crystal	symmetry	case	theory	result
PtMn	P4/mmm	Ta substituting for Mn, 1 in 16	TM	electron spin polarization in an energy window around E$_F$ -9.51 %; net μ$_{spin}$ per cell 4.357 μ_B; largest local magnetic moment (spin contribution) 3.644 μ_B
Hf$_2$Zr$_4$CoIn$_2$	Amm2	-	DFT (r2SCAN)	ΔE$_f$ -0.27 eV per atom
ordered ZrS$_{0.4}$Se$_{1.6}$	P-1	-	r2SCAN+D3(BJ)	a 3.767 Å; b 7.185 Å; c 14.40 Å
Ni5AuCu2In4	P3m1	-	OFR2	electronic density of states near the Fermi level (within about 0.4 eV) 0.525 states/eV per atom